Q: What does DFT-PBEsol give for rhombohedral ordered Zr0.2Ti0.4Hf0.4N (R3m)?
A: The density of states within about 0.2 eV of the Fermi level is 0.344 states/eV per atom.

Q: What does DFT (LDA) give for cubic TaGe (F-43m)?
A: The density of states within about 0.2 eV of the Fermi level is 0.883 states/eV per atom and the mean Fermi velocity is 3.624 10⁵ m/s.

Task: estimate the DFT-r2SCAN result for FeIr3Ni2 (P3m1).
Answer: density of states within about 0.2 eV of the Fermi level 1.370 states/eV per atom

Task: estimate the revPBE result for monoclinic ordered Ta0.5Nb0.5N (C2/m) (+3% biaxial strain in the (001) plane).
Answer: density of states within about 0.2 eV of the Fermi level 0.188 states/eV per atom

Q: What does DFT (LDA) give for hexagonal GaVGe2 (P63mc)?
A: The density of states within about 0.2 eV of the Fermi level is 0.670 states/eV per atom.

Q: What does DFT-PBE give for PtAgCuAl (Pmmm) (+1% biaxial strain in the (001) plane)?
A: The density of states within about 0.2 eV of the Fermi level is 0.384 states/eV per atom, the mean Fermi velocity is 6.795 10⁵ m/s, the energy relative to the unstrained cell is 1.994 meV/atom and the mean in-plane stress, positive in tension is 2.022 GPa.

Q: What does WC give for tetragonal TiNbCo6 (P4/mmm) (+1.5% biaxial strain in the (001) plane)?
A: The density of states within about 0.2 eV of the Fermi level is 1.145 states/eV per atom.

Q: What does DFT (LDA) give for a two-dimensional crystal of CoO2 (+3.2% uniaxial strain in its plane, at right angles to a shortest lattice vector)?
A: The density of states within about 0.2 eV of the Fermi level is 0.805 states/eV per atom.

Q: What does DFT-PBE give for cubic NiPt (Pm-3m)?
A: The density of states within about 0.2 eV of the Fermi level is 1.672 states/eV per atom and the mean Fermi velocity is 3.233 10⁵ m/s.

Q: What does DFT-PBEsol give for tetragonal CaPd2P2 (I4/mmm) (+2% biaxial strain in the (001) plane)?
A: The density of states within about 0.2 eV of the Fermi level is 0.349 states/eV per atom, the energy relative to the unstrained cell is 6.350 meV/atom and the mean in-plane stress, positive in tension is 3.049 GPa.

Q: What does DFT-PBEsol give for C15 HfZn2 (Fd-3m)?
A: The density of states within about 0.2 eV of the Fermi level is 1.124 states/eV per atom.

Q: What does DFT-r2SCAN give for tetragonal CuIn (P4/mmm) (started as P4/mmm)?
A: The density of states within about 0.2 eV of the Fermi level is 0.325 states/eV per atom and the mean Fermi velocity is 11.52 10⁵ m/s.

Q: What does DFT-PBEsol give for Fe2CoPt2Ru3 (Pmm2)?
A: The density of states within about 0.2 eV of the Fermi level is 1.146 states/eV per atom, the spin polarisation near the Fermi level is 4.82 % and the largest spin moment on one atom is 2.742 μB.

Q: What does rev-vdW-DF2 give for Ti2Ag (I4/mmm) (-1% biaxial strain in the (001) plane)?
A: The density of states within about 0.2 eV of the Fermi level is 0.807 states/eV per atom and the mean Fermi velocity is 3.084 10⁵ m/s.

Task: estimate the LDA (VWN) result for monoclinic CuWSe4 (P2/m).
Answer: density of states within about 0.2 eV of the Fermi level 0.478 states/eV per atom

Task: estimate the DFT-r2SCAN result for orthorhombic TaWO4 (Cmmm).
Answer: density of states within about 0.2 eV of the Fermi level 0.402 states/eV per atom

Q: What does DFT-PBE give for C1b MnPtSb?
A: The density of states within about 0.2 eV of the Fermi level is 0.306 states/eV per atom, the mean Fermi velocity is 7.041 10⁵ m/s, the spin polarisation near the Fermi level is 65.22 % and the largest spin moment on one atom is 3.873 μB.
Measurements on it find an ordered moment of 4.02 μB (half-Heusler, for Mn, spin moment only, XMCD sum rules).

Q: What does DFT-PBE give for Ni2SeS (P-6m2) (on the lattice of V2SeS)?
A: The density of states within about 0.2 eV of the Fermi level is 0.769 states/eV per atom and the mean Fermi velocity is 3.029 10⁵ m/s.

Q: What does optB88-vdW give for Li2MgSnGe2 (R3m) (+1.6% biaxial strain in the (0001) plane)?
A: The density of states within about 0.2 eV of the Fermi level is 0.171 states/eV per atom.

Q: What does WC give for half-Heusler LuAuSn?
A: The density of states within about 0.2 eV of the Fermi level is 0.074 states/eV per atom.

Task: estimate the rev-vdW-DF2 result for hexagonal TaSnSe4 (P-6m2).
Answer: density of states within about 0.2 eV of the Fermi level 0.583 states/eV per atom

Task: estimate the DFT-PBE result for Li2PbIn (P4/mmm) (remark: doubtful: the k-mesh, or the interpolation on it, may be too coarse).
Answer: density of states within about 0.2 eV of the Fermi level 0.318 states/eV per atom and mean Fermi velocity 9.094 10⁵ m/s

Task: estimate the DFT-PBEsol result for AuAgPd2In2 (P-6m2) (on the lattice of AuAgCu2In2) (remark: doubtful).
Answer: density of states within about 0.2 eV of the Fermi level 0.356 states/eV per atom

Task: estimate the DFT-PBE result for tetragonal Fe2Co2N (P4/mmm).
Answer: density of states within about 0.2 eV of the Fermi level 0.873 states/eV per atom, spin polarisation near the Fermi level -57.28 % and largest spin moment on one atom 2.226 μB